Calculated properties

Sr4Sn2N in I41/amd; r2SCAN meta-GGA; occupation n_5s per Sn atom: 1.7; Sn 5s-band center vs. E_F (occupied states): -7.14 eV; occupation n_5p per Sn atom: 3.7; Sn 5p-band center vs. E_F (occupied states): -1.84 eV; occupation n_2p per N atom: 4.9; N 2p-band center vs. E_F (occupied states): -1.99 eV
InYCs2I6 in Fm-3m, #225; r2SCAN+rVV10; electron band mass: 0.99 mₑ
3R-RhCuO2; r2SCAN meta-GGA; average Cu Bader charge: 0.61 e; average Rh Bader charge: 1.36 e; average O Bader charge: -0.99 e
Ga2InRh5Y2 in P4/mbm, #127; r2SCAN meta-GGA; occupation n_4d per Y atom: 1.9; Y 4d-band center vs. E_F (occupied states): -2.65 eV; occupation n_4d per Rh atom: 8.4; Rh 4d-band center vs. E_F (occupied states): -2.25 eV; occupation n_5s per In atom: 1.1; In 5s-band center vs. E_F (occupied states): -6.06 eV